DFT results

Q: What does PBEsol give for Zr₂Ag(0 0 1) (space group I4/mmm, no. 139) (17.9 Å film)?
A: The density of states within about 0.2 eV of the Fermi level is 1.053 states/eV per atom.

Task: estimate the PBE+D3(BJ) result for Hf₂P₃I₃ (space group Pm, no. 6).
Answer: density of states within about 0.2 eV of the Fermi level 0.175 states/eV per atom

Task: estimate the PBE result for the (100) surface of Cu2TlSe2 (space group I4/mmm) (5.7 Å film).
Answer: density of states within about 0.2 eV of the Fermi level 0.536 states/eV per atom

Q: What does WC give for CaAg (space group Cmcm, no. 63)?
A: The density of states within about 0.2 eV of the Fermi level is 0.589 states/eV per atom and the mean Fermi velocity is 5.451 10⁵ m/s.

Q: What does PBE give for the (11-20) surface of HfMoCN (space group P3m1) (5.9 Å film)?
A: The density of states within about 0.2 eV of the Fermi level is 0.569 states/eV per atom.

Q: What does rev-vdW-DF2 give for TiSe (space group P6₃/mmc, no. 194)?
A: The density of states within about 0.2 eV of the Fermi level is 0.584 states/eV per atom and the mean Fermi velocity is 2.653 10⁵ m/s.

Q: What does PBEsol give for WSiC2 (space group P3m1)?
A: The density of states within about 0.2 eV of the Fermi level is 0.269 states/eV per atom and the mean Fermi velocity is 4.595 10⁵ m/s.

Task: estimate the PBEsol result for VSe(10-10) (space group P6₃/mmc, no. 194) (15.8 Å film).
Answer: density of states within about 0.2 eV of the Fermi level 1.061 states/eV per atom, spin polarisation near the Fermi level 49.78 % and largest spin moment on one atom 1.758 μB

Q: What does PBE give for NiGa₂Se₄(1 0 1) (space group I-42m, no. 121) (14.8 Å film)?
A: The density of states within about 0.2 eV of the Fermi level is 0.465 states/eV per atom, the spin polarisation near the Fermi level is -69.74 % and the largest spin moment on one atom is 1.122 μB.

Q: What does PBEsol give for the (001) surface of MnFe6 (space group C2/m) (21.6 Å film) (remark: doubtful)?
A: The density of states within about 0.2 eV of the Fermi level is 1.792 states/eV per atom.

Q: What does PBEsol give for Heusler TiFe2Sn (space group Fm-3m)?
A: The density of states within about 0.2 eV of the Fermi level is 0.267 states/eV per atom and the mean Fermi velocity is 1.546 10⁵ m/s.

Q: What does LDA give for Ni₂TlS₂ (space group I4/mmm, no. 139)?
A: The density of states within about 0.2 eV of the Fermi level is 0.871 states/eV per atom.